DFT results

* bare NiSi(010), in the setting Pnma, whose b is the shortest axis, surface Ni atom (bonded to 4 Si, and to W of the adsorbate; 0.1 Å above the adsorbate-free surface's top heavy atom) beside intact adsorbed W(NtBu)2(NMe2)2, coverage 0.44 per nm²: r²SCAN ΔSCF on r²SCAN+rVV10 geometries (remark: its lab check passed, but had no case like this; the thin slab distorts; the surface is metastable, as it has a lower form; partly dissociated, with a bond stretched by over 18%; its calibration, in a metal, may not carry over) core-level Ni 2p3/2 binding energy (from the Fermi level, calibrated to one measured line) 853.31 eV